First-principles data

tetragonal Na2ScGaS4 in #82
functional: LDA
mean atomic volume: 23 Å^3/atom

orthorhombic MgYZn4 in #71
functional: HSE06
mean atomic volume: 19 Å^3/atom

hexagonal Mg4PtPdGe2 in #187
functional: r2SCAN
mean atomic volume: 18 Å^3/atom

KLi3O2 in Pn-3m
functional: LDA
mean atomic volume: 12 Å^3/atom